Formula  Case  Theory  Remark  Result
fluorinated monoclinic HfO2(-111), with 18.3 F per nm²  W atom (bonded to 6 C) of intact adsorbed W(CO)6, coverage 0.76 per nm²  r2SCAN ΔSCF on r2SCAN+rVV10 geometries  its lab check passed, but had no case like this; the surface is metastable, as it has a lower form; its calibration, in a metal, may not carry over; a bond of the surface opens; less sure for a transition metal in a compound  BE(W 4f7/2) relative to E_vac of the surface prior to adsorption (single-line experimental calibration) 37.99 eV
W(110)/a-HfO₂/W(110) (+6.2 O/nm²)  W atom (bonded to 3 O at 2.06 to 2.26 Å and 5 W at 2.69 to 3.20 Å; bonded to the added O; in the electrode's outer plane) at interstitial O (1.4 Å outside the electrode's outer plane) in a stack  PBEsol ΔSCF on r2SCAN geometries  atoms' shifts narrowly missed their lab check; one small model of the interface; the stack has a lower, rebuilt form  W 4f7/2 BE (vs. EF, calibrated to one measured line) 31.74 eV; W 4f core-level shift relative to the mean binding energy inside the defect-free electrode 0.61 eV; W 4f binding energy shift due to initial-state effects, relative to the line averaged over the electrode interior before the defect is introduced 0.72 eV; screening contribution to the W 4f binding-energy shift, referenced to the average inside the electrode of the defect-free stack -0.11 eV
pristine (10-10) facet of β-phase Si₃N₄  W atom (in F4W; bonded to 4 F, and to 2 N of the surface) of reacted WF6 (split into F4W (on N) and 2 × F (on Si)), coverage 0.76 per nm²  HSE06 ΔSCF on r2SCAN+rVV10 geometries  its lab check passed, but had no case like this; its calibration, in a metal, may not carry over; other products may be lower; less sure, as electrons probably drifted into a level that the hole pulls down; less sure for a transition metal in a compound  BE(W 4f7/2) relative to E_vac of the surface prior to adsorption (single-line experimental calibration) 42.35 eV
bare W(110)  surface W atom (bonded to H and 10 W, and to I of the adsorbate; 0.1 Å above the adsorbate-free surface's top heavy atom) beside reacted HI (split into I (on W) and H (on W)), coverage 0.88 per nm²  PBEsol ΔSCF on r2SCAN+rVV10 geometries  its lab check passed, but had no case like this; other products may be lower  W 4f7/2 binding energy (referenced to the Fermi level, calibrated to one measured line) 31.36 eV; ΔEB(W 4f7/2) relative to the substrate line -0.04 eV